Relaxed structures from a DFT study of randomly placed Sn atoms on Rh sites in Rh (Fm-3m); 2.9 per 100 lattice sites

They can include metastable forms, forms that only their symmetry keeps from distorting, and reference structures, such as a clean host or a free molecule. Many lattices were held, and may come from another functional. Learned potentials proposed many of the starting structures, and made any amorphous part.

A periodic cell (202 Rh and 6 Sn atoms), relaxed in PBEsol with the lattice free:
208
Lattice="3.7893 -9.48 9.4824 3.7868 -7.5894 -11.3834 13.2489 5.6854 0.0028" pbc="T T T"
Rh 5.656 -7.554 -9.46
Rh 11.377 -5.679 -9.475
Rh 9.478 -3.775 -9.469
Rh 13.222 -3.753 -9.477
Rh 17.07 -3.771 -9.475
Rh 15.146 -1.903 -9.482
Rh 7.566 -5.628 -9.409
Rh 3.778 -7.585 -7.575
Rh 11.37 -7.592 -7.564
Rh 5.694 -5.683 -7.595
Rh 9.479 -5.684 -7.574
Rh 7.582 -3.768 -7.569
Rh 11.359 -3.787 -7.58
Rh 15.149 -3.782 -7.568
Rh 13.25 -1.896 -7.584
Rh 15.136 -0.003 -7.585
Rh 5.638 -9.492 -7.532
Rh 9.51 -9.497 -7.532
Rh 7.581 -7.559 -7.547
Rh 13.222 -5.695 -7.548
Rh 17.067 -5.714 -7.542
Rh 5.69 -11.393 -5.666
Rh 9.468 -11.384 -5.684
Rh 7.579 -9.485 -5.688
Rh 11.378 -9.485 -5.671
Rh 5.682 -7.597 -5.689
Rh 9.468 -7.588 -5.678
Rh 13.25 -7.592 -5.681
Rh 17.039 -7.595 -5.683
Rh 3.825 -5.708 -5.747
Rh 7.575 -5.681 -5.676
Rh 11.347 -5.695 -5.671
Rh 15.141 -5.698 -5.686
Rh 5.686 -3.795 -5.704
Rh 9.474 -3.797 -5.69
Rh 13.249 -3.801 -5.692
Rh 17.023 -3.806 -5.664
Rh 7.596 -1.91 -5.729
Rh 11.355 -1.903 -5.692
Rh 15.142 -1.916 -5.704
Rh 13.209 0.001 -5.725
Rh 3.822 -3.828 -3.867
Rh 5.738 -1.899 -3.857
Rh 7.589 -0.031 -3.857
Rh 9.465 -13.262 -3.797
Rh 7.569 -11.376 -3.797
Rh 11.351 -11.364 -3.79
Rh 15.151 -11.372 -3.796
Rh 5.693 -9.502 -3.79
Rh 9.474 -9.489 -3.794
Rh 13.251 -9.485 -3.79
Rh 17.04 -9.481 -3.79
Rh 3.823 -7.621 -3.785
Rh 7.577 -7.596 -3.797
Rh 11.361 -7.592 -3.784
Rh 15.144 -7.592 -3.793
Rh 18.928 -7.596 -3.785
Rh 5.686 -5.7 -3.803
Rh 9.476 -5.697 -3.793
Rh 13.251 -5.696 -3.792
Rh 17.035 -5.701 -3.786
Rh 7.58 -3.806 -3.804
Rh 11.344 -3.817 -3.793
Rh 15.142 -3.797 -3.792
Rh 9.464 -1.909 -3.799
Rh 13.216 -1.943 -3.796
Rh 11.357 -0.013 -3.797
Sn 15.13 -0.014 -3.801
Rh 13.2 1.922 -3.803
Sn 3.789 -1.988 -1.987
Rh 7.586 -17.057 -1.901
Rh 9.409 -15.1 -1.901
Rh 11.363 -13.265 -1.895
Rh 7.557 -13.243 -1.896
Rh 15.165 -13.204 -1.867
Rh 5.679 -11.381 -1.895
Rh 9.466 -11.377 -1.898
Rh 13.252 -11.369 -1.895
Rh 17.048 -11.366 -1.895
Rh 7.579 -9.487 -1.898
Rh 11.359 -9.478 -1.891
Rh 15.147 -9.477 -1.9
Rh 18.933 -9.48 -1.892
Rh 5.691 -7.6 -1.896
Rh 9.465 -7.591 -1.899
Rh 13.251 -7.587 -1.896
Rh 17.038 -7.589 -1.893
Rh 3.82 -5.714 -1.884
Rh 7.589 -5.719 -1.901
Rh 11.357 -5.7 -1.897
Rh 15.142 -5.695 -1.897
Rh 1.851 -3.818 -1.88
Rh 5.731 -3.845 -1.902
Rh 9.46 -3.804 -1.898
Rh 13.247 -3.811 -1.896
Rh 17.039 -3.805 -1.894
Rh 7.577 -1.899 -1.908
Rh 11.36 -1.94 -1.907
Rh 15.134 -1.944 -1.863
Rh 5.685 -0.021 -1.935
Rh 9.491 -0.045 -1.902
Rh 13.194 -0.03 -1.867
Rh 11.343 1.897 -1.895
Rh 13.243 3.794 -1.905
Rh 7.564 -15.151 0.004
Rh 9.462 -13.256 0.003
Rh 7.574 -11.369 -0.001
Rh 11.362 -11.373 -0.001
Rh 15.14 -11.341 0.014
Rh 5.679 -9.484 -0.006
Rh 9.471 -9.486 -0.004
Rh 13.254 -9.479 -0.001
Rh 17.045 -9.477 0.001
Rh 3.792 -7.595 -0.001
Rh 7.582 -7.601 -0.005
Rh 11.358 -7.587 -0.004
Rh 15.141 -7.584 -0.008
Rh 18.929 -7.584 0.006
Rh 5.703 -5.711 0.011
Rh 9.469 -5.693 -0.004
Rh 13.249 -5.696 -0.002
Rh 17.038 -5.696 -0.008
Rh 3.785 -3.889 0.004
Rh 7.583 -3.811 -0.001
Rh 11.352 -3.805 -0.001
Rh 15.14 -3.819 0.009
Rh 1.888 -1.871 0.007
Rh 5.695 -1.905 0.009
Rh 9.454 -1.913 0.001
Rh 13.241 -1.925 0.003
Rh 7.558 -0.035 0.033
Rh 11.337 -0.047 -0.01
Rh 15.127 -0.029 -0.005
Sn 3.794 0.186 0
Rh 9.458 1.901 0.004
Rh 13.258 1.883 -0.025
Rh 5.72 1.977 0.042
Rh 11.366 3.833 -0.03
Rh 7.578 -13.268 1.889
Rh 5.678 -11.36 1.876
Rh 9.465 -11.373 1.892
Rh 13.258 -11.37 1.897
Rh 7.577 -9.481 1.888
Rh 11.362 -9.474 1.889
Rh 15.131 -9.477 1.879
Rh 5.684 -7.595 1.894
Rh 9.47 -7.583 1.89
Rh 13.25 -7.581 1.891
Rh 17.029 -7.585 1.887
Rh 3.782 -5.713 1.908
Rh 7.588 -5.715 1.889
Rh 11.361 -5.691 1.892
Rh 15.143 -5.69 1.888
Rh 1.841 -3.846 1.899
Rh 5.724 -3.847 1.906
Rh 9.466 -3.8 1.895
Rh 13.249 -3.8 1.898
Rh 17.031 -3.792 1.89
Rh 7.558 -1.931 1.921
Rh 11.353 -1.906 1.903
Rh 15.149 -1.927 1.896
Rh 13.263 -0.062 1.902
Rh 5.724 0.019 1.936
Rh 9.433 -0.043 1.905
Sn 11.357 1.892 1.911
Sn 3.784 -1.987 1.989
Rh 5.675 -13.242 3.741
Rh 7.577 -11.373 3.781
Rh 5.673 -9.483 3.778
Rh 9.473 -9.476 3.773
Rh 13.265 -9.478 3.784
Rh 3.788 -7.584 3.788
Rh 7.564 -7.576 3.765
Rh 11.365 -7.581 3.787
Rh 15.146 -7.582 3.767
Rh 5.679 -5.696 3.796
Rh 9.471 -5.683 3.78
Rh 13.253 -5.686 3.787
Rh 17.019 -5.688 3.766
Rh 7.58 -3.805 3.802
Rh 11.359 -3.78 3.781
Rh 15.141 -3.794 3.794
Rh 9.457 -1.904 3.801
Rh 13.249 -1.907 3.8
Rh 11.353 -0.041 3.838
Rh 15.14 -0.022 3.81
Rh 3.782 -3.86 3.858
Rh 5.636 -11.389 5.632
Rh 7.569 -9.45 5.638
Rh 9.44 -7.573 5.639
Rh 5.68 -7.581 5.68
Rh 13.287 -7.582 5.655
Rh 3.79 -5.713 5.714
Rh 7.573 -5.664 5.664
Rh 11.361 -5.653 5.654
Rh 15.138 -5.664 5.692
Rh 9.47 -3.788 5.689
Rh 13.256 -3.791 5.686
Rh 17.028 -3.787 5.668
Rh 11.358 -1.913 5.706
Rh 15.139 -1.897 5.691
Rh 7.581 -7.524 7.523
Rh 5.639 -9.454 7.552
Rh 3.777 -7.566 7.584
Sn 11.361 -7.583 7.572
Rh 9.441 -5.638 7.58
Rh 13.278 -5.644 7.584
Rh 15.162 -3.756 7.577

A periodic cell (202 Rh and 6 Sn atoms), relaxed in PBEsol with the lattice free:
208
Lattice="3.7857 -7.5788 -11.3752 -11.3681 3.7925 -7.5893 7.5778 11.3755 -3.7944" pbc="T T T"
Rh -3.789 1.904 -20.856
Rh -1.912 3.811 -20.857
Rh -0.011 5.699 -20.852
Rh -5.705 -1.874 -18.961
Rh -3.795 0.007 -18.958
Rh -1.913 1.905 -18.951
Rh -3.796 3.795 -18.965
Rh -0.013 3.795 -18.963
Rh -1.902 5.69 -18.971
Rh -0.013 7.59 -18.968
Rh 1.871 5.701 -18.937
Rh -5.699 -3.784 -17.065
Rh -7.589 -1.894 -17.07
Rh -3.803 -1.888 -17.059
Rh -5.692 0.007 -17.068
Rh 1.894 0.008 -17.056
Rh -3.791 1.9 -17.073
Rh -0.013 1.903 -17.066
Rh 3.796 1.902 -17.053
Rh -1.901 3.799 -17.071
Rh 1.891 3.792 -17.064
Rh 5.678 3.797 -17.059
Rh -3.802 5.685 -17.08
Rh -0.012 5.685 -17.082
Rh 3.792 5.694 -17.07
Rh -1.922 7.585 -17.093
Rh 1.885 7.582 -17.078
Rh -0.021 9.481 -17.09
Rh -1.914 0.001 -17.042
Rh -3.795 -3.794 -15.175
Rh -5.695 -1.895 -15.18
Rh -1.896 -1.877 -15.155
Rh 1.896 -1.886 -15.159
Rh -7.6 0.003 -15.2
Rh -3.795 0.005 -15.176
Rh 0.017 0.01 -15.182
Rh 3.791 0.004 -15.163
Rh -5.691 1.898 -15.188
Rh -1.899 1.904 -15.176
Rh 1.896 1.904 -15.171
Rh 5.686 1.901 -15.164
Rh -3.804 3.807 -15.201
Rh -0.007 3.787 -15.179
Rh 3.792 3.793 -15.171
Rh 7.58 3.791 -15.166
Rh -1.904 5.676 -15.198
Rh 1.891 5.655 -15.211
Rh 5.689 5.687 -15.175
Rh -3.802 7.581 -15.189
Rh -0.053 7.568 -15.223
Rh 3.815 7.591 -15.205
Rh -1.908 9.485 -15.185
Rh 1.863 9.473 -15.248
Rh -0.005 -3.778 -15.147
Rh -0.014 -5.686 -13.253
Rh -1.883 -3.789 -13.289
Rh 1.895 -3.78 -13.261
Rh -3.792 -1.922 -13.314
Rh 0.01 -1.89 -13.275
Rh 3.79 -1.874 -13.255
Rh -5.728 0.021 -13.337
Rh -1.86 0.001 -13.309
Rh 1.893 0.007 -13.275
Rh 5.685 0.007 -13.27
Rh -7.576 1.894 -13.295
Rh -3.796 1.932 -13.318
Rh 0.005 1.905 -13.278
Rh 3.791 1.9 -13.276
Rh 7.574 1.899 -13.267
Rh -5.694 3.798 -13.291
Rh -1.911 3.777 -13.304
Rh 1.898 3.797 -13.282
Rh 5.697 3.781 -13.276
Rh 9.468 3.798 -13.272
Rh -3.801 5.682 -13.29
Rh -0.031 5.654 -13.288
Rh 3.823 5.659 -13.282
Rh 7.573 5.686 -13.276
Rh -1.904 7.547 -13.318
Rh -5.699 7.58 -13.291
Sn 1.889 7.582 -13.274
Rh 5.679 7.577 -13.276
Rh -3.843 9.483 -13.334
Rh -0.006 9.514 -13.342
Rh -1.916 11.444 -13.348
Sn -1.913 9.56 -11.468
Rh 3.783 -7.577 -11.373
Rh 1.887 -5.682 -11.374
Rh 0.012 -3.8 -11.373
Rh 3.789 -3.788 -11.374
Rh -1.857 -1.927 -11.383
Rh 1.893 -1.892 -11.379
Rh 5.684 -1.89 -11.373
Rh -7.587 0.007 -11.404
Sn -3.783 0.006 -11.395
Rh 0.002 0.007 -11.382
Rh 3.79 0 -11.385
Rh -9.485 1.924 -11.416
Rh -5.72 1.925 -11.384
Rh -1.848 1.935 -11.397
Rh 1.899 1.899 -11.381
Rh 5.678 1.9 -11.38
Rh -7.593 3.816 -11.389
Rh -3.8 3.789 -11.393
Rh 0.022 3.803 -11.382
Rh 3.796 3.792 -11.385
Rh 7.576 3.792 -11.378
Rh -1.906 5.647 -11.42
Rh 1.908 5.639 -11.351
Rh -5.703 5.691 -11.403
Rh 5.688 5.682 -11.38
Rh 9.459 5.692 -11.387
Rh -3.823 7.571 -11.399
Rh -0.014 7.571 -11.35
Rh 7.57 7.587 -11.385
Rh -5.677 9.481 -11.376
Rh -3.836 11.429 -11.389
Rh -0.005 11.398 -11.369
Rh -1.899 13.273 -11.376
Rh 3.82 7.571 -11.335
Rh 1.878 9.52 -11.349
Rh 1.897 -3.792 -9.481
Rh -3.749 -1.898 -9.453
Rh 0.006 -1.913 -9.499
Rh 3.784 -1.889 -9.487
Rh -5.72 -0.038 -9.497
Rh -1.846 0.007 -9.457
Rh 1.898 -0.001 -9.49
Rh 5.676 0.002 -9.487
Rh -7.618 1.913 -9.528
Rh -3.761 1.939 -9.5
Rh 0.004 1.902 -9.478
Rh 3.805 1.894 -9.503
Rh -9.48 3.8 -9.48
Rh -5.707 3.812 -9.515
Rh -1.89 3.81 -9.486
Rh 1.924 3.764 -9.47
Rh 5.683 3.791 -9.49
Rh -3.834 5.644 -9.48
Rh -7.572 5.698 -9.466
Rh 0.05 5.652 -9.481
Rh 3.796 5.685 -9.478
Rh 7.572 5.69 -9.488
Rh -5.68 7.582 -9.483
Rh 1.896 7.588 -9.482
Rh 5.696 7.588 -9.472
Rh -3.823 9.491 -9.47
Rh 3.776 9.467 -9.472
Sn -1.904 7.499 -9.392
Rh 0.027 9.493 -9.443
Rh -1.901 11.402 -9.445
Rh 1.905 11.364 -9.428
Rh -0.034 13.286 -9.438
Rh -1.877 -1.911 -7.583
Rh 1.895 -1.896 -7.597
Rh -3.756 -0.033 -7.593
Rh 0.014 -0.03 -7.605
Rh 3.793 0 -7.595
Sn -5.674 1.904 -7.58
Rh -1.925 1.906 -7.609
Rh 1.937 1.898 -7.621
Rh 5.677 1.897 -7.594
Rh -7.62 3.824 -7.581
Rh -3.759 3.837 -7.567
Rh 0.011 3.815 -7.609
Rh 3.799 3.795 -7.585
Rh -5.699 5.683 -7.584
Rh 1.908 5.684 -7.582
Rh 5.668 5.688 -7.607
Rh 3.791 7.582 -7.584
Rh 7.561 7.593 -7.601
Rh 1.906 9.466 -7.551
Rh 5.679 9.481 -7.58
Rh 0 11.38 -7.573
Rh 3.798 11.371 -7.568
Rh -1.874 5.65 -7.517
Rh -3.839 7.58 -7.536
Rh 0.047 7.571 -7.529
Rh -1.895 9.517 -7.545
Rh 1.89 -3.788 -5.697
Rh 0.004 -1.889 -5.689
Rh -1.924 -0.038 -5.684
Rh 1.921 -0.027 -5.7
Sn 0.005 1.896 -5.683
Rh 3.78 1.901 -5.697
Rh -5.683 3.828 -5.654
Rh 1.931 3.828 -5.684
Rh -3.804 5.701 -5.678
Rh 0.017 5.68 -5.67
Rh 3.809 5.702 -5.685
Rh 1.919 7.582 -5.666
Rh 5.674 7.585 -5.69
Rh 3.792 9.483 -5.686
Rh 7.569 9.478 -5.681
Rh 5.683 11.374 -5.68
Rh -3.747 1.894 -5.643
Rh -1.918 3.809 -5.648
Rh -0.008 -0.022 -3.755
Rh -5.677 1.893 -3.792
Rh 1.93 1.901 -3.755
Rh 3.794 3.8 -3.787
Rh 1.906 5.693 -3.782
Rh 3.792 7.586 -3.788
Rh 5.665 9.497 -3.788
Rh -1.911 1.899 -3.736
Rh 0.012 3.83 -3.743
Rh -0.003 1.9 -1.895
Rh 1.9 3.8 -1.885

A periodic cell (202 Rh and 6 Sn atoms), relaxed in PBEsol with the lattice free:
208
Lattice="-0.006 7.5759 11.3733 -0.0025 -11.3637 7.5819 15.1626 -0.0014 -0.007" pbc="T T T"
Rh 11.355 0 -0.005
Sn 3.886 -1.892 1.812
Rh 15.16 -1.893 1.817
Rh 7.585 -1.895 1.894
Rh 11.331 -1.895 1.861
Rh 1.882 0.041 1.879
Rh 5.742 0.04 1.886
Rh 9.47 0.001 1.891
Rh 13.257 0.031 1.859
Rh 5.72 -5.679 3.788
Rh 9.457 -5.696 3.795
Rh 13.227 -5.653 3.825
Rh 15.149 -3.874 3.794
Rh 3.818 -3.829 3.809
Rh 7.583 -3.795 3.792
Rh 11.33 -3.822 3.789
Rh 5.721 -1.895 3.824
Rh 9.475 -1.891 3.79
Sn 13.264 -1.897 3.786
Rh 3.803 0.031 3.801
Rh 7.586 0.008 3.791
Rh 11.335 0.036 3.791
Rh 15.141 0.088 3.794
Rh 1.909 1.907 3.794
Rh 5.717 1.889 3.792
Rh 9.461 1.909 3.789
Rh 13.223 1.896 3.791
Sn 1.806 -1.891 3.881
Rh 5.7 -7.575 5.683
Rh 9.455 -7.582 5.698
Rh 13.255 -7.582 5.685
Rh 1.906 -7.543 5.741
Rh 3.804 -5.686 5.71
Rh 7.579 -5.679 5.694
Rh 11.354 -5.685 5.698
Rh 15.156 -5.684 5.701
Rh 1.891 -3.838 5.741
Rh 5.694 -3.788 5.69
Rh 9.47 -3.792 5.685
Rh 13.251 -3.804 5.736
Rh 3.828 -1.896 5.715
Rh 7.594 -1.894 5.695
Rh 11.328 -1.892 5.716
Rh 1.888 0.046 5.74
Rh 5.691 0 5.688
Rh 9.471 0.004 5.686
Rh 13.253 0.033 5.723
Rh 3.799 1.902 5.702
Rh 7.581 1.89 5.691
Rh 11.355 1.898 5.694
Rh 15.153 1.903 5.695
Rh 1.892 3.758 5.722
Rh 5.695 3.789 5.687
Rh 13.25 3.785 5.684
Rh 15.131 -1.892 5.786
Rh 1.891 -9.477 7.553
Rh 5.706 -9.462 7.591
Rh 9.475 -9.471 7.577
Rh 13.242 -9.459 7.573
Rh 3.802 -7.574 7.579
Rh 7.587 -7.573 7.575
Rh 11.353 -7.577 7.577
Rh 15.15 -7.578 7.575
Rh 1.892 -5.681 7.625
Rh 5.704 -5.682 7.571
Rh 9.47 -5.681 7.584
Rh 13.241 -5.697 7.581
Rh 3.803 -3.791 7.588
Rh 7.584 -3.793 7.583
Rh 11.345 -3.792 7.587
Rh 15.154 -3.793 7.593
Rh 1.913 -1.879 7.584
Rh 5.7 -1.896 7.589
Rh 9.453 -1.896 7.591
Rh 13.233 -1.898 7.603
Rh 3.802 0.007 7.587
Rh 7.582 0.003 7.581
Rh 11.357 0.004 7.585
Rh 15.147 0.009 7.592
Rh 1.888 1.899 7.608
Rh 5.692 1.892 7.572
Rh 9.47 1.897 7.575
Rh 13.26 1.91 7.59
Rh 3.798 3.788 7.58
Rh 7.584 3.784 7.57
Rh 11.358 3.791 7.573
Rh 15.154 3.794 7.576
Rh 1.895 -7.611 9.442
Rh 7.608 5.681 9.449
Rh 3.797 -9.475 9.469
Rh 7.597 -9.45 9.465
Rh 11.357 -9.467 9.462
Rh 15.141 -9.46 9.461
Rh 5.692 -7.577 9.474
Rh 9.469 -7.573 9.475
Rh 13.255 -7.58 9.469
Rh 3.833 -5.685 9.454
Rh 7.576 -5.683 9.478
Rh 11.359 -5.689 9.478
Rh 15.121 -5.693 9.45
Rh 1.895 -3.761 9.45
Rh 5.693 -3.79 9.475
Rh 9.468 -3.791 9.479
Rh 13.25 -3.809 9.457
Rh 3.795 -1.894 9.472
Rh 7.576 -1.897 9.469
Rh 11.355 -1.898 9.465
Rh 15.156 -1.897 9.465
Rh 1.909 0.004 9.466
Rh 5.691 0.003 9.471
Rh 9.454 0.002 9.461
Rh 13.255 0.008 9.475
Rh 3.806 1.879 9.457
Rh 7.578 1.896 9.47
Rh 11.354 1.897 9.467
Rh 15.155 1.901 9.469
Rh 1.89 3.78 9.469
Rh 5.695 3.779 9.465
Rh 9.474 3.78 9.467
Rh 13.253 3.792 9.459
Rh 3.788 5.679 9.474
Rh 11.361 5.68 9.478
Rh 15.143 5.68 9.46
Rh 13.232 -1.916 11.323
Rh 0.027 -0.006 11.327
Rh 11.328 -0.005 11.333
Rh 1.893 1.9 11.345
Rh 13.256 1.914 11.32
Rh 3.806 3.741 11.313
Rh 1.878 5.675 11.334
Rh 5.744 5.683 11.305
Rh 9.455 5.683 11.347
Rh 3.823 -7.618 11.374
Rh 7.579 -7.58 11.375
Rh 11.364 -7.579 11.37
Rh 15.118 -7.616 11.37
Sn 1.895 -5.699 11.366
Rh 5.684 -5.686 11.372
Rh 9.468 -5.687 11.365
Rh 13.26 -5.683 11.367
Rh 3.834 -3.755 11.366
Rh 7.576 -3.787 11.369
Rh 11.357 -3.796 11.365
Rh 15.119 -3.767 11.357
Rh 1.895 -1.901 11.371
Rh 5.715 -1.881 11.353
Rh 9.467 -1.902 11.365
Rh 3.795 -0.001 11.366
Rh 7.583 -0.004 11.364
Rh 5.689 1.886 11.364
Rh 9.47 1.895 11.36
Rh -0.006 3.786 11.366
Rh 7.581 3.782 11.358
Rh 11.354 3.788 11.362
Rh 13.245 5.682 11.354
Rh 3.829 -1.889 13.233
Rh 15.148 -1.927 13.22
Rh 1.889 0.034 13.231
Rh 13.255 3.748 13.225
Rh 9.471 -7.574 13.263
Rh 3.827 -5.687 13.295
Rh 7.582 -5.68 13.256
Rh 11.359 -5.681 13.261
Rh 15.114 -5.689 13.29
Rh 1.903 -3.803 13.262
Rh 5.693 -3.787 13.266
Rh 9.457 -3.803 13.262
Rh 13.251 -3.789 13.26
Rh 7.579 -1.895 13.27
Rh 11.326 -1.928 13.265
Rh 5.688 0.004 13.26
Rh 9.47 -0.005 13.262
Sn 13.254 0.005 13.263
Rh 0.017 1.911 13.256
Rh 3.793 1.9 13.26
Rh 7.598 1.874 13.253
Rh 11.32 1.92 13.255
Rh 5.733 3.745 13.254
Rh 1.901 3.78 13.256
Rh 9.449 3.801 13.26
Rh 1.89 -5.68 15.161
Rh 5.715 -5.696 15.176
Rh 9.471 -5.682 15.158
Rh 13.229 -5.695 15.175
Rh 3.827 -3.82 15.163
Rh 7.578 -3.787 15.155
Rh 11.358 -3.791 15.157
Rh 15.115 -3.82 15.158
Sn 1.891 -1.885 15.16
Rh 5.683 -1.89 15.153
Rh 9.466 -1.897 15.16
Rh 13.26 -1.927 15.183
Rh -0.008 0.04 15.209
Rh 3.822 0.043 15.162
Rh 7.577 0.002 15.161
Rh 11.327 -0.001 15.195
Rh 1.91 1.884 15.165
Rh 5.695 -3.784 17.048
Rh 9.472 -3.781 17.048
Rh 1.886 -3.808 17.078
Rh 13.246 -3.797 17.07
Rh 3.826 -1.876 17.062
Rh 7.572 -1.897 17.053
Rh 11.354 -1.899 17.054
Rh 15.116 -1.899 17.082
Rh 7.584 -3.783 18.944
Rh 15.148 -3.788 18.945
Rh 3.8 -3.745 18.904
